[r²SCAN] interstitial O at the Σ3 (112)[1-10] symmetric tilt grain boundary in rock-salt TiN, one solute atom per 0.88 nm² (remark: not checked against measurements): segregation energy from an interstitial site in bulk TiN (negative if bound) (most stable site) = -5.61 eV